DFT results

LDA gives Al1 Fe1 O4 [P21/c] (remark: not the ground state) a net moment of 0.49 μB per atom.
rev-vdW-DF2 gives Ba1 Cu2 Se1 Te3 Ti1 [P1] a hole mass (harmonic mean over directions) of 0.418 m_e.